Calculated properties

hexagonal indium mononitride, point defect Hf$_\text{In}$, charge +1 by GGA-PBEsol (remark: the host's gap nearly or wholly closes in this functional) → Hf–N bond-stretching force constant (4 nearest N neighbours) 11.8 eV/Å²
unsupported 6-cation-layer ZrO$_2$ (111) slab cleaved from the monoclinic P21/c phase, bare, doped with 1 La for Zr and 1 interstitial H per 49 Å² cell, dopants in the middle layers by one-shot HSE06 on r²SCAN+rVV10 orbitals and geometries (remark: not checked against measurements; the k-mesh can miss a band edge) → IP (surface with the higher vacuum level) 7.85 eV, ionisation energy I measured to the lower of the slab's two vacuum levels 7.81 eV, electron affinity χ on the side with the higher vacuum level 2.50 eV, electron affinity (E$_{vac}$ − E$_C$), lower-E$_{vac}$ surface 2.46 eV, calculated E$_{gap}$ (counting any surface states) 5.35 eV